Calculated properties

## ordered Ba0.5Sr0.5SnN2 (P2221, No. 17), 2 + 2 superlattice
HSE06 results
mean distance from Sr to its 4 nearest neighbours: 2.613 Å